Computed values

transition-state theory on HSE06-D3(BJ)//r2SCAN+rVV10 with a CCSD(T) cluster correction run on Si(110) with H termination away from the reaction site, reaction BCl3(g) → BCl2* + Cl* (dissociative adsorption) at two bonded surface atoms (bare Si and bare Si), surface cell area 1.25 nm² (remark: r2SCAN+rVV10 missed its lab check on barriers; a barrierless path may exist) finished: log10 of the rate of crossing the barrier in s⁻¹ (from the gas at 1 Torr, per free site, 400 °C) = 3.6, log10 of the rate of crossing the barrier in s⁻¹ (from the gas at 1 Torr, per free site, 600 °C) = 3.3, log10 of the rate of crossing the barrier in s⁻¹ (from the gas at 1 Torr, per free site, 800 °C) = 3.1, log10 of the rate of crossing the barrier in s⁻¹ (from the gas at 1 Torr, per free site, 1000 °C) = 3.1, log10 of the rate constant of crossing the barrier in s⁻¹ (from the adsorbed state, 400 °C) = 11.4, log10 of the rate constant of crossing the barrier in s⁻¹ (from the adsorbed state, 600 °C) = 11.6